Computed values

[LAK on r2SCAN geometries] amorphous In-Ga-Zn oxide (In:Ga:Zn = 2:1:3), Zn atom (bonded to 4 O; 3.77 Å from the defect) at interstitial H (charge -1; as a hydroxyl; nearest metals Zn at 2.5 Å, Ga at 2.7 Å, Zn at 2.7 Å, In at 2.9 Å and In at 2.9 Å) (remark: such values missed their lab check; a learned potential made the glass; it may ionize in a larger cell; metals trap two of the electrons, and in HSE06 such forms are almost never as stable as charge +1; includes a lasting rearrangement of the glass): QCC C_Q for Zn-67 = 32.0 MHz
[r2SCAN-D4//ωB97X-D3(BJ)] the gas-phase dissociative ionization e⁻ + YCl2(NEt2) → YCl(NEt2)⁺ (rearranged) + Cl + 2 e⁻ (remark: not checked against measurements): 0 K thermochemical threshold energy = 10.81 eV
[r2SCAN] Si-I, substitutional C atom adjacent to a substitutional C atom, net spin 1 μB at charge -1 and 0 μB at charge -2 (remark: the pair isn't bound at some charges; from an extrapolated curve; such barriers missed their lab check, and real ones can be far lower): classical thermal barrier for hole capture from the 1D configuration-coordinate model, starting charge state -2 = 1.47 eV
[r2SCAN+rVV10 with HSE06 band edges] stibnite S3Sb2, As substituting for Sb, on the 4c site with 5 S neighbours at a mean 2.70 Å (remark: a charge may not be stable): transition level (2+/0) above E_v = 0.21 eV, transition level (2+/0) below E_c = 1.62 eV, transition level (0/2−) above E_v = 1.64 eV, transition level (0/2−) below E_c = 0.19 eV
[r2SCAN molecular dynamics] (100) face of VN with no adsorbed species, recoil ejection of N from the surface, kick along the outward normal to the N atom, which has 5 N-V bonds to the surface and lies 0.09 Å below the highest atom, 0.67 nm² cell at 0 K (remark: not checked against measurements; r2SCAN probably overstates the slab's magnetism; from the kinematics of one elastic head-on hit from behind, so not a sputtering threshold): min. He ion impact energy for threshold recoil = 11.4 eV, min. Ne ion impact energy for threshold recoil = 8.14 eV, min. Ar ion impact energy for threshold recoil = 10.2 eV, min. Kr ion impact energy for threshold recoil = 16.0 eV, min. Xe ion impact energy for threshold recoil = 22.6 eV, electron energy E_e required to produce the threshold recoil in a head-on elastic collision = 48.0 keV
[PBEsol on HSE06 geometries] monoclinic HfO2 (space group P21/c, monoclinic), S substituting for O adjacent to Sn substituting for Hf, charge +1, spin 1/2, on the O site with 3 Hf at a mean 2.08 Å, about C1 symmetry, nucleus: O with 3 Hf at 2.08 to 2.14 Å, 2.97 Å from the atom with the most spin (remark: this charge is never the stable one): isotropic ¹⁷O HFCC = -4.88 MHz, axial component of the ¹⁷O hyperfine tensor, (A∥ − A_iso)/2 = -5.09 MHz, eQV_zz/h at the ¹⁷O nucleus = 1.62 MHz, site spin magnetisation (Voronoi-cell integration) = 0.035 electrons
[r2SCAN] C diffusion along the Σ17 (410)[001] symmetric tilt grain boundary in fcc Ag (remark: this method missed its lab check): ΔE for moving the solute from its most stable bulk Ag site to the segregation site (negative = downhill) = -0.63 eV
[r2SCAN] DB_In (back bonds to 2 P + 1 O) near the Al2O3/InP interface on the In-terminated (001) face of InP, 0.4 Å into the InP from interface 2, the lower cation-terminated (001) face of InP against Al2O3, total charge +1, reaction: In-H + H in a bond of the channel → bare In + H2 (remark: one path at one site in one model; the bonds that change differ from those named; the reactants have a lower arrangement; not checked against measurements): E_TS − E_IS = 0.68 eV, reaction energy, ΔE = -0.71 eV
[rev-vdW-DF2] conversion of one adsorbed N2H4 to 2 adsorbed NH2 species on the iridium (211) surface precovered by CH2CHCH2 at an areal density of 1.8 per nm², 1.09 nm² cell (remark: this method missed its lab check on clean surfaces' barriers): energy barrier for the surface reaction from the adsorbed initial state = 0.23 eV, reverse activation energy relative to the separately adsorbed products = 2.72 eV, TS energy shift, covered minus clean surface, gas-referenced = 0.54 eV
[r2SCAN] AlSc (space group Pm-3m, cubic), Re substituting for Sc (remark: not checked against measurements): heat of solution of rhenium (references: bulk Re and bulk Sc) = 1.77 eV
[PBE0-D3(BJ)//ωB97X-D3(BJ)] gas-phase reaction SiH2I2 + H2O2 → SiH2IOOH + HI: ΔH_r(T = 298 K) = -1.4 kJ mol⁻¹
[harmonic transition-state theory on r2SCAN+rVV10//rev-vdW-DF2] elementary step TiI4* → TiI3* + I* on the Al termination of Al3Ti(110) at 17.1 nm⁻² H precoverage, 1.4 nm² cell (remark: the same calculation in rev-vdW-DF2 missed its lab check on clean surfaces' barriers; the search may have missed a lower arrangement of the layer; may be too fast, as any rise to the separated fragments isn't counted): log₁₀ of the reaction probability per gas-surface collision at 300 °C, without blocking by the layer = 0.0
[ωB97M-V//ωB97X-D3(BJ)] formation of Ru(N(CH3)2)F4 and SiH3F from RuF5 and SiH3N(CH3)2 by gas-phase ligand exchange: highest-TS Eckart tunneling factor at 100 °C (quartet path) = 1, highest-TS Eckart tunneling factor at 200 °C (quartet path) = 1, highest-TS Eckart tunneling factor at 300 °C (quartet path) = 1, highest-TS Eckart tunneling factor at 400 °C (quartet path) = 1
[HISS + one-dimensional multiphonon theory with HSE06 coupling] rutile GeO2 (space group P42/mnm, tetragonal), vacant O site, net spin 1 μB at charge +1 and 0 μB at charge 0 (remark: one charge is never the lowest (negative U); other routes probably dominate; depends on where the coupling is taken; such values missed their lab check badly, and real capture can be far faster): direct multiphonon-emission cross section for valence-band hole capture at 300 K, q = 0 = 6.9e-24 cm²
[r2SCAN on HSE06 geometries] monoclinic ZrO2 (space group P21/c), Al on Zr's site next to N on O's site, charge +1, spin 1/2, on the O site with 3 Zr at a mean 2.09 Å, about C1 symmetry, nucleus: O with 1 N at 1.39 Å and 3 Zr at 2.16 to 2.37 Å, 1.39 Å from the atom with the most spin (remark: this charge is never the stable one): eQV_zz/h at the ¹⁷O nucleus = -10.8 MHz, site spin magnetisation (Voronoi-cell integration) = 0.134 electrons
[G0W0@ωB97X-D3(BJ)//ωB97X-D3(BJ)] gaseous ZnCl2(PH3), name: dichloro(phosphine)zinc (remark: not checked against measurements): binding energy of occupied level 2 counted down from the HOMO, degenerate levels counted once = 10.9 eV, binding energy of occupied level 3 counted down from the HOMO, degenerate levels counted once = 11.3 eV, binding energy of occupied level 4 counted down from the HOMO, degenerate levels counted once = 12.0 eV, binding energy of occupied level 5 counted down from the HOMO, degenerate levels counted once = 13.9 eV, binding energy of occupied level 6 counted down from the HOMO, degenerate levels counted once = 15.7 eV, binding energy of occupied level 7 counted down from the HOMO, degenerate levels counted once = 17.7 eV
[optB88-vdW//rev-vdW-DF2] reaction cyclo[CH(SiI3)CHCHCHCH]* → cyclo[CH(SiI2)CHCHCHCH]* + I* on Si-terminated ZrSi2(021) (axes c < a < b) (remark: not checked against measurements): energy of reaction with all species adsorbed separately = -0.97 eV
[r2SCAN+rVV10] Be and Sn co-doped wurtzite GaN (8.33% and 8.33% of cation sites, respectively), stress-free, one quasi-random Ga40Be4Sn4N48 cell, uniform polarization reversal through the layered hexagonal structure (remark: not checked against measurements): switching barrier E_b = 426.7 meV per formula unit, end-point energy difference of the switching path (final minus initial) at fixed dopant arrangement = 0.0 meV per formula unit, spontaneous polarization P_s (half the switched charge along c) = 133.6 μC/cm2
[rev-vdW-DF2] bare Ni(111), ordered monolayer of the thiol C12H10S (R-SH → RS* + ½ H2, R = biphenyl-4-yl), 3.21 molecules per nm², 1 per cell (remark: this kind of calculation missed its lab check; such tilts were far too large): polar angle of the tail axis measured from the substrate normal = 48 °
[r2SCAN+rVV10] single Zr atom on Se-deficient freestanding monolayer GaSe, one Se atom removed from the top surface, where it lands from below (remark: this method missed its lab check): signed height from the midplane of the layer, positive above = -3.95 Å
[binary-encounter-Bethe (BEB) theory on G0W0 levels//ωB97X-D3(BJ)] gaseous As(SiH3)3, name: tris(silyl)arsine (remark: not checked against measurements): 70 eV total electron ionisation (EI) cross-section = 18.3 Å², 100 eV total electron ionisation (EI) cross-section = 16.7 Å², 200 eV total electron ionisation (EI) cross-section = 12.1 Å², 500 eV total electron ionisation (EI) cross-section = 6.63 Å², 1000 eV total electron ionisation (EI) cross-section = 3.90 Å²
[rev-vdW-DF2] bare (10-10)-oriented GaN surface, ordered monolayer of the phosphonic acid C12H24F3O3P (R-PO(OH)2 → RPO3H* + H*, R = 12,12,12-trifluorododecyl, H* on a surface anion), 2.43 molecules per nm², 2 per cell (remark: this kind of calculation missed its lab check; such tilts were far too large; protons moved, so the layer isn't quite the equation's product): tail tilt ⟨θ⟩ from the surface normal = 63.5 °
[ωB97M-V//ωB97X-D3(BJ)] gas-phase dissociation Co(NH2)(cod) → Co(NH2) + cod, cod: 1,5-cyclooctadiene (remark: not checked against measurements; spin-contaminated): 0 K bond dissociation energy = 1.85 eV
[DD-RSH-CAM] normal spinel Al2MgO4, Ca substituting for Al: nearest-neighbour Ca–O distance, charge state +1 = 2.13 Å, magnitude of the Ca displacement from its lattice site for defect charge +1 = 0.04 Å, nearest-neighbour Ca–O distance, charge state 0 = 2.14 Å, magnitude of the Ca displacement from its lattice site for defect charge 0 = 0.04 Å, nearest-neighbour Ca–O distance, charge state -1 = 2.19 Å, magnitude of the Ca displacement from its lattice site for defect charge -1 = 0.00 Å
[PBEsol ΔSCF on r2SCAN+rVV10 geometries] α-cristobalite SiO2(101) with 4.9 Q³ silanols/nm², Sn atom (bonded to 2 Cl, and to O of the surface) of intact adsorbed SnCl2, coverage 0.61 per nm² (remark: its lab check passed, but had no case like this; its calibration, in a metal, may not carry over): Sn 3d5/2 core ionization energy (relative to the vacuum level of the surface with no adsorbate, calibrated using one experimental peak) = 492.99 eV
[optB88-vdW//rev-vdW-DF2] reaction Hf(CH3O)(MeCp)2N* → Hf(CH3O)(MeCp)2* + N* on Hf/N-terminated HfN(100) (remark: this method puts whole depositions too far uphill): energy of reaction with all species adsorbed separately = 2.25 eV
[r2SCAN+rVV10 with PBEsol's Born charges and ε∞] rutile TiO2 with 1 Sc for Ti and 1 Sb for Ti in 16 formula units, lowest arrangement found, stress-free, space group Fmm2, the ideal rutile cell's axes a ≤ b, single domain at 0 K and fixed strain (remark: this method missed its lab check; functionals disagree on whether it's polar; the cell is polar, so this may be a frozen ferroelectric's response; its symmetry isn't settled; undoped rutile TiO2 comes out much too soft): large-signal permittivity along b over ±1 MV/cm = 214, induced dielectric polarization P_ind (E ∥ b, 1 MV/cm) = 18.84 μC/cm2, energy-storage density W at E = 1 MV/cm (E ∥ b) = 5.30 J/cm³
[RPBE//rev-vdW-DF2] the reaction SiClN(C(CH3)(NCH3))(CH3)* → SiN(C(CH3)(NCH3))(CH3)* + Cl* on Ni/Si-terminated NiSi(010) (axes b < a < c) (remark: not checked against measurements): energy of reaction with all species adsorbed separately = -0.51 eV
[r2SCAN] amorphous In-Zn-O with In:Zn = 1:2, Zn atom (bonded to 3 O; to 4 O without the defect; 1.70 Å from the defect) at an O vacancy (charge 0; the missing O was bonded to 3 Zn; nearest metals Zn at 1.5 Å, Zn at 1.7 Å, Zn at 1.7 Å, Zn at 2.9 Å and Zn at 3.2 Å) (remark: such values missed their lab check; a learned potential made the glass): QCC C_Q for Zn-67 = -21.2 MHz, η (EFG) = 0.62
[PBEsol] Cu (space group Fm-3m, cubic), argon atoms randomly occupying copper lattice sites, 2.9 per 100 lattice sites (remark: the lattice partly rebuilt itself on relaxing; a cell changed shape, which a film might not allow): minimum interatomic distance r_min for Ar-Ar pairs = 2.65 Å, minimum interatomic distance r_min for Ar-Cu pairs = 2.39 Å, minimum interatomic distance r_min for Cu-Cu pairs = 2.25 Å
[DD-PBE0 on r2SCAN+rVV10 geometries] BaTiO3 in the perovskite structure with 4 Ca and 4 Hf substituting for Ba and Ti, respectively, per 8 f.u., one quasi-random cell, stress-free, space group P1 (remark: not checked against measurements): computed band gap = 4.38 eV
[r2SCAN] a-InGaZnO (In:Ga:Zn = 1:3:2), Ga atom (bonded to 5 O; 2.89 Å from the defect) at interstitial H (charge +1; as a hydroxyl; nearest metals Zn at 2.2 Å, Zn at 2.4 Å, In at 2.6 Å, Zn at 2.6 Å and Ga at 2.9 Å) (remark: such values missed their lab check; a learned potential made the glass): C_Q (e²qQ/h) of ⁷¹Ga = 31.8 MHz, η (EFG) = 0.40